Computed values

AgInSe3Zn in Cm
functional: PBEsol
atomic volume: 25.6 Å3/atom